Simulation summary

We ran DFT-PBEsol on In2Ga6AsPBi6 in Imm2 and found that its energy of mixing from InGa3AsBi3 and InGa3PBi3 in the Amm2 structure is 0.269 meV/atom.